Computed values

Calculations on hafnium magnesium titanium arsenide (HfMgTi2As2) (I4mm) with LDA (remark: doubtful: the average over energy may be far from the value at the Fermi level itself, and can even change the other way) yield an electronic DOS in a window of about ±0.2 eV centered on the Fermi energy of 0.972 states/eV per atom.
Calculations on Pd3Cu4 (Immm) (on the lattice of Pd3Au4) with PBEsol yield an electronic DOS in a window of about ±0.2 eV centered on the Fermi energy of 0.482 states/eV per atom.
With TASK, we obtain for ytterbium palladium arsenide (YbPdAs) (P-62m) (at 2 gigapascals) (remark: doubtful: the pseudopotential, basis or grid may have caused an error) an electronic DOS in a window of about ±0.2 eV centered on the Fermi energy of 0.458 states/eV per atom.
With mTASK, we obtain for PbGeSi (P-3m1) (under biaxial strain of -1.2% in the (0001) plane) an electronic DOS in a window of about ±0.2 eV centered on the Fermi energy of 0.337 states/eV per atom.
Calculations on Sn3Ge2Si3 (P3m1) with HSE06 yield an electronic DOS in a window of about ±0.2 eV centered on the Fermi energy of 0.113 states/eV per atom.
With PBEsol, we obtain for the Lu-Co-Ga compound LuCoGa5 (P4/mmm) ([110] axis strained by +1.6%, remaining dimensions unchanged) an electronic DOS in a window of about ±0.2 eV centered on the Fermi energy of 0.283 states/eV per atom, a strain energy per atom of 1.852 meV/atom and a uniaxial stress (tension positive) of 2.558 GPa.
With PBEsol, we obtain for Sn2Ge3Se3Te2 (R-3m) an electronic DOS in a window of about ±0.2 eV centered on the Fermi energy of 0.037 states/eV per atom.
With r²SCAN, we obtain for hafnium nitride (Hf2N) (I41/amd) (under uniaxial strain of +0.8% in the [110] direction) an electronic DOS in a window of about ±0.2 eV centered on the Fermi energy of 0.407 states/eV per atom, a strain energy per atom of 0.675 meV/atom and a uniaxial stress (tension positive) of 1.821 GPa.
Calculations on barium vanadium nickel phosphide (BaVNiP2) (I-4m2) (under biaxial strain of +1% in the (001) plane) with PBEsol yield an electronic DOS in a window of about ±0.2 eV centered on the Fermi energy of 0.417 states/eV per atom, a spin polarization P close to the Fermi level of 51.89 %, a largest local spin magnetic moment μ_spin of 0.954 μ_B, a magnetocrystalline anisotropy energy E_MCA (positive favors an easy axis) of 0.004 meV/atom, a MAE density (easy axis if positive) of 0.031 MJ/m³ and a mL (most magnetic element) of -0.005 μ_B.
With LDA, we obtain for Ti2FeN (P63/mmc) (on the lattice of Hf2FeN) an electronic DOS in a window of about ±0.2 eV centered on the Fermi energy of 0.856 states/eV per atom, a spin polarization P close to the Fermi level of -4.89 %, a largest local spin magnetic moment μ_spin of 1.669 μ_B, a magnetocrystalline anisotropy energy E_MCA (positive favors an easy axis) of -0.086 meV/atom, a MAE density (easy axis if positive) of -1.032 MJ/m³ and a mL (most magnetic element) of 0.071 μ_B.
With LDA, we obtain for InGa3N3Sb (P3m1) an electronic DOS in a window of about ±0.2 eV centered on the Fermi energy of 0.179 states/eV per atom.
With rev-vdW-DF2+SOC, we obtain for the Nb-Co-Al compound Nb3Co4Al (P4/mmm) an electronic DOS in a window of about ±0.2 eV centered on the Fermi energy of 0.670 states/eV per atom.
With MVS, we obtain for Ti4InN2S (P-6m2) (+2.4% biaxial strain in the (11-20) plane) an electronic DOS in a window of about ±0.2 eV centered on the Fermi energy of 0.529 states/eV per atom.
With PBEsol, we obtain for tin indium oxide (SnInO4) (I-4m2) (-3.6% biaxial (110) strain at constant perpendicular cell length) an electronic DOS in a window of about ±0.2 eV centered on the Fermi energy of 1.009 states/eV per atom, a strain energy per atom of 32.17 meV/atom and a mean in-plane normal stress in the tension-positive convention of -10.29 GPa.
Calculations on TaHf2S2Se4 (P3m1) with SCAN yield an electronic DOS in a window of about ±0.2 eV centered on the Fermi energy of 0.291 states/eV per atom.
Calculations on the Ta-Mo compound Ta4Mo3 (I4/mmm) ([100] axis strained by +2%, remaining dimensions unchanged) with revTPSS yield an electronic DOS in a window of about ±0.2 eV centered on the Fermi energy of 0.837 states/eV per atom, a strain energy per atom of 6.633 meV/atom and a uniaxial stress (tension positive) of 6.817 GPa.
Calculations on the Co-Al-Pb compound Co5Al4Pb (P4/mmm) with HISS yield an electronic DOS in a window of about ±0.2 eV centered on the Fermi energy of 0.256 states/eV per atom, a spin polarization P close to the Fermi level of -20.64 % and a largest local spin magnetic moment μ_spin of 1.917 μ_B.
With WC, we obtain for the Ag-Cu-Ga compound Ag3Cu3Ga2 (Pmmm) (in the unit cell of Pd3Cu3Ga2) an electronic DOS in a window of about ±0.2 eV centered on the Fermi energy of 0.274 states/eV per atom.
With r²SCAN, we obtain for the Fe-Co-Ni compound Fe3Co3Ni2 (Fmmm) (in the unit cell of Fe3Co3Pd2) (remark: doubtful: it relaxed to a cell whose proportions differ from the given one's by over 8%) an electronic DOS in a window of about ±0.2 eV centered on the Fermi energy of 0.753 states/eV per atom, a spin polarization P close to the Fermi level of -59.87 % and a largest local spin magnetic moment μ_spin of 3.190 μ_B.
With HSE06+D3(BJ), we obtain for NbS2 (R-3m) (+2.4% biaxial strain in the (0001) plane, other dimensions held) an electronic DOS in a window of about ±0.2 eV centered on the Fermi energy of 0.587 states/eV per atom and a mean carrier speed at the Fermi energy of 4.872 10⁵ m/s.
Calculations on the Co-Pt-Cu compound CoPt2Cu3 (Pmmm) (under biaxial strain of +1.5% in the (001) plane) with LDA (VWN) yield an electronic DOS in a window of about ±0.2 eV centered on the Fermi energy of 0.756 states/eV per atom, a spin polarization P close to the Fermi level of -47.14 % and a largest local spin magnetic moment μ_spin of 1.831 μ_B.
Calculations on cesium sodium cadmium antimonide (CsNaCd2Sb2) (P-3m1) ([1-100] axis strained by +3%, remaining dimensions unchanged) with r²SCAN yield an electronic DOS in a window of about ±0.2 eV centered on the Fermi energy of 0.089 states/eV per atom, a strain energy per atom of 4.936 meV/atom and a uniaxial stress (tension positive) of 1.684 GPa.
With vdW-DF-cx, we obtain for NbPtS2Te2 (P2/m) an electronic DOS in a window of about ±0.2 eV centered on the Fermi energy of 0.553 states/eV per atom.
Calculations on Ti2V2C3N (R-3m) with r²SCAN yield an electronic DOS in a window of about ±0.2 eV centered on the Fermi energy of 0.443 states/eV per atom.
Calculations on barium zinc silicide (BaZn2Si) (P63/mmc) with LAK yield an electronic DOS in a window of about ±0.2 eV centered on the Fermi energy of 0.509 states/eV per atom.
Calculations on FeCo5Li2 (I4/mmm) (-2.4% uniaxial strain along [100]) with r²SCAN yield an electronic DOS in a window of about ±0.2 eV centered on the Fermi energy of 0.819 states/eV per atom, a spin polarization P close to the Fermi level of -71.63 % and a largest local spin magnetic moment μ_spin of 2.736 μ_B.
With r²SCAN, we obtain for the Fe-Co-Ni compound Fe5Co2Ni (Cmm2) (under uniaxial strain of -1% in the [100] direction) an electronic DOS in a window of about ±0.2 eV centered on the Fermi energy of 0.673 states/eV per atom, a spin polarization P close to the Fermi level of -60.87 % and a largest local spin magnetic moment μ_spin of 2.725 μ_B.
With WC, we obtain for the W-Ru compound WRu4 (I4/m) an electronic DOS in a window of about ±0.2 eV centered on the Fermi energy of 1.035 states/eV per atom.
With WC, we obtain for Pd3Hg4 (Immm) an electronic DOS in a window of about ±0.2 eV centered on the Fermi energy of 0.298 states/eV per atom.
Calculations on the Pt-Al compound Pt3Al4 (R-3m) with r²SCAN yield an electronic DOS in a window of about ±0.2 eV centered on the Fermi energy of 0.350 states/eV per atom.
With r²SCAN+D3(BJ), we obtain for V3Te4Se2 (P3m1) an electronic DOS in a window of about ±0.2 eV centered on the Fermi energy of 0.213 states/eV per atom, a spin polarization P close to the Fermi level of 39.59 % and a largest local spin magnetic moment μ_spin of 1.305 μ_B.
Calculations on the Ta-Sn compound TaSn (P63/mmc) with rSCAN yield an electronic DOS in a window of about ±0.2 eV centered on the Fermi energy of 1.085 states/eV per atom.